Calculated properties

vdW-DF-cx+U gives LiFeSn2O6 (space group R3) (remark: not the ground state) a hole effective mass mh* harmonically averaged over directions of 1.895 m_0 and a maximum local spin moment of 4.293 μ_B.